Task: estimate the r2SCAN molecular dynamics result for the recoil ejection of Al from the surface of bare α-Al2O3(0001) (outermost Al atom with 3 Al-O bonds to the surface, 16.96 eV recoil along the outward surface normal, 1.37 nm² cell, 0 K, single trajectory).
Answer: ΔE_pot(t = 51.98 fs) 13.71 eV and ΔE_pot(t = 63.35 fs) 14.11 eV

Q: What does r2SCAN on r2SCAN+rVV10 geometries give for an N atom (in C12H29N3Ta; bonded to C and Ta) of reacted Ta(NtBu)(NEt2)3 (split into C12H29N3Ta (on Si and Ti) and C4H10N (on Si and Ti)) on clean C54-TiSi2(001) (coverage = 0.64/nm2) (remark: the thin slab distorts; the surface is metastable, as it has a lower form; other products may be lower)?
A: The ground-state Bader charge of N is -1.26 e, the Bader atomic charge q(N) in the core-hole final state, hole charge counted is -1.17 e and the adsorbate Bader electron gain in the core-hole state (overstates charge transfer) is 0.75.

Task: estimate the rev-vdW-DF2//r2SCAN+rVV10 result for the etch step (*O)2ZrF2 + HCl(g) → (*O)ZrClF2···*OH (HCl adding across the Zr-O back bond; once the site has reacted with 1 HF; Zr in place of the reacting Si atom; the site also has a dative bond to *OH) on hydroxylated (101) face of α-cristobalite (SiO2) bearing 4.9 Q³ silanols per nm² (computational cell spanning 1.63 nm² in the surface plane) (remark: r2SCAN+rVV10 missed its lab check on barriers).
Answer: reaction barrier measured from the adsorbed initial state 0.20 eV, relative TS energy (separated reactants = 0) -0.19 eV, back-reaction barrier 0.26 eV and effective barrier (largest energy rise from an earlier to a later state along the pathway) 0.20 eV

Task: estimate the r²SCAN result for the twin boundary on (31-44) in hcp Hf (remark: not checked against measurements).
Answer: energy per unit area to cleave the defect-free crystal along the boundary planes 4.16 J m-2

Task: estimate the r²SCAN result for a metal with a share of the trapped electrons at interstitial H (charge -1; with two electrons trapped on metals) in amorphous InGaZnO4 cooled from the melt at 3 K/ps (remark: such values missed their lab check; a learned potential made the glass; some sites may ionize in a larger cell; most sites include a lasting rearrangement of the glass; most sites are probably less stable than at charge +1).
Answer: zinc-67 quadrupolar coupling magnitude C_Q averaged across 5 sites where the atom is zinc 24.1 MHz, lowest absolute value of C_Q(⁶⁷Zn) across 5 Zn-occupied sites 7.7 MHz, maximum magnitude of the ⁶⁷Zn quadrupolar coupling constant C_Q over 5 sites where that atom is Zn 47.3 MHz, ⁶⁷Zn NQCC (C_Q) magnitude scatter (1σ, N = 5 Zn sites) 14.4 MHz, site-averaged magnitude of the ⁷¹Ga NMR quadrupolar coupling C_Q (10 such Ga sites) 19.9 MHz and lower end of the range of unsigned ⁷¹Ga quadrupole couplings C_Q at 10 such gallium sites 7.3 MHz

Task: estimate the DD-RSH-CAM result for hydrogen incorporated on the selenium sublattice in GeAsSe (Pnna) (remark: this method missed its lab check).
Answer: highest thermodynamically stable charge state 1 e and lowest stable charge state -1 e

Q: What does ωB97X-D3(BJ) give for the product complex of the gas-phase ligand exchange Ru(C2H5)Cp(CO)2 + BH3 → RuHCp(CO)2 + BH2CH2CH3 (S = 0)?
A: The entropy with respect to the infinitely separated reactants (298 K, 1 bar) is -143.3 J/(mol K), the ruthenium–boron interatomic distance for the additional bond joining the reactants is 2.78 Å, the Ru-B MBO (additional reactant–reactant bond) is 0.18 and the Hirshfeld fragment charge (first reactant) is 0.26 e.

Q: What does r²SCAN give for manganese incorporated on the silicon sublattice in CoSi2 (Fm-3m) (remark: not checked against measurements)?
A: The defect formation energy of dissolved Mn, chemical potentials fixed by bulk Mn and bulk Si is 0.80 eV.

Task: estimate the LDA result for polar orthorhombic (Pca21) Hf0.5Zr0.5O2 with La on 6.25% of the cation sites and compensating vacancies on 1.56% of the O sites ((001) film at -1% biaxial strain, one quasi-random Hf15Zr15La2O63 cell) (remark: not checked against measurements).
Answer: average clamped static dielectric constant 23.1, static dielectric constant normal to the film at fixed strain 25.0, mean electronic dielectric constant 5.30, static k value along the long a-axis at fixed strain 20.2, static dielectric constant along b at fixed strain 24.1 and static relative permittivity εr along the polar c-axis at constant strain 25.0

Task: estimate the r2SCAN+rVV10 result for a surface F atom (bonded to Al; level with the surface's top heavy atom; one of 3 alike) of (0001) surface of AlN with three fluorine atoms for every four outermost aluminum atoms (remark: the slab has an unscreened polarization field).
Answer: bond length d(F-Al) 1.67 Å

Task: estimate the r2SCAN-D4//ωB97X-D3(BJ) result for the post-reaction complex of the silylation NbI5 + Si2H6 → Nb(SiH3)I4 + SiH3I in the gas phase (S = 0) (remark: not checked against measurements).
Answer: relative enthalpy ΔH at 298 K (isolated reactants taken as zero) 13.4 kJ mol⁻¹

Task: estimate the transition-state theory with Eckart tunneling on PBE0-D3(BJ)//ωB97X-D3(BJ) (ωB97X-V for some structures) result for the gas-phase reaction MoOCl4 + HOSiH2OSiH2OH → Mo(OSiH2OSiH2OH)(OH)Cl4 (second reactant: a molecular model of a pair of neighbouring silanols; surface modeled: silica) (remark: not checked against measurements; a proton relay through the neighboring OH wasn't searched, and can be far lower).
Answer: common logarithm of the high-pressure limiting rate coefficient in cm³ molecule⁻¹ s⁻¹ at 100 °C -27.1, common logarithm of the high-pressure limiting rate coefficient in cm³ molecule⁻¹ s⁻¹ at 200 °C -24.8, common logarithm of the high-pressure limiting rate coefficient in cm³ molecule⁻¹ s⁻¹ at 300 °C -23.3 and common logarithm of the high-pressure limiting rate coefficient in cm³ molecule⁻¹ s⁻¹ at 400 °C -22.2

Q: What does r²SCAN give for oxygen incorporated on the carbon sublattice next to phosphorus incorporated on the silicon sublattice in 4H-SiC (4H polytype, charge +1, Cs symmetry, atom: the defect's P, with 3 C as neighbours)?
A: The Einstein wavenumber ν̃_E in the stiffest direction with the remaining atoms held fixed is 457 cm^-1, the Einstein wavenumber along the intermediate principal axis (all other atoms fixed) is 434 cm^-1 and the lowest principal Einstein frequency of the atom with the rest of the lattice held fixed is 391 cm^-1.

Q: What does PBEsol + defect scattering theory give for magnesium incorporated on the aluminum sublattice in RuAl (Pm-3m) (remark: not checked against measurements)?
A: The residual resistivity per atomic percent in the dilute limit is 0.359 μΩ cm per at.%.

Task: estimate the LDA result for a 5-layer stack of WS2 in AbA BcB CbC BcB CaC stacking (site letters run upward through the stack, cations lowercase and anions uppercase) (remark: not checked against measurements).
Answer: interlayer spacing between layers 1 and 2 from the bottom (nearest atomic planes) 2.941 Å, interlayer spacing between layers 2 and 3 from the bottom (nearest atomic planes) 2.948 Å, interlayer spacing between layers 3 and 4 from the bottom (nearest atomic planes) 2.949 Å and interlayer spacing between layers 4 and 5 from the bottom (nearest atomic planes) 2.943 Å

Q: What does r2SCAN + Kubo-Greenwood on PBEsol geometries give for antisite mixing between the sublattices of Al3Sc (Pm-3m) (long-range order parameter S = 0.00, with 1 fully ordered and 0 fully disordered, static lattice, directionally averaged) (remark: not checked against measurements; the lattice partly rebuilt itself on relaxing; a cell changed shape, which a film might not allow)?
A: The residual resistivity ρ0 is 98.9 uOhm cm.